{"compound": "orthorhombic Mg₆NbO₈", "space_group": "Cmmm, no. 65", "method": "G0W0 from r2SCAN", "one-shot GW gap E_g to which the spectrum is adjusted [eV]": 2.07, "calculated QP gap at the G0W0 level [eV]": 2.07}
{"compound": "Sn4O7", "space_group": "P42/m", "system": "gap: G0W0, wavelength: 589, thickness: 500", "method": "G0W0 from r2SCAN", "one-shot GW gap E_g to which the spectrum is adjusted [eV]": 1.63, "calculated QP gap at the G0W0 level [eV]": 1.63}
{"compound": "cubic lithium auride", "space_group": "F4̄3m, no. 216", "method": "G0W0 from r2SCAN", "one-shot GW gap E_g to which the spectrum is adjusted [eV]": 2.68, "calculated QP gap at the G0W0 level [eV]": 2.68}
{"compound": "alpha-dysprosium(III) sulfide", "system": "gap: G0W0, wavelength: 589, thickness: 500", "method": "G0W0 from r2SCAN", "remark": "4f levels left out", "one-shot GW gap E_g to which the spectrum is adjusted [eV]": 1.93, "calculated QP gap at the G0W0 level [eV]": 1.93, "experiment": "band gap 1.77 eV (orthorhombic)"}
{"compound": "orthorhombic LiGaSb₄", "space_group": "F222, no. 22", "method": "G0W0 from r2SCAN", "one-shot GW gap E_g to which the spectrum is adjusted [eV]": 0.85, "calculated QP gap at the G0W0 level [eV]": 0.85}